| crystal | space group | method | result |
|---|---|---|---|
| AlAgTl2F6 | Fm-3m | PBE0 | volume 15.8 Å³/atom |
| YCuIn | P-62m | PBE | density 6.94 g/cm³; energy above competing phases -34 meV/atom; cohesive energy 3.78 eV/atom; states at Fermi level 0.416 per eV per atom |